Computed values

GaIn$_2$PSb$_2$ in P3m1 by PBEsol → volume 29.4 Å³/atom
Ba2RhPd in R3m, +1.5% uniaxial strain along [1-100] by r2SCAN+rVV10 → volume 37.0 Å³/atom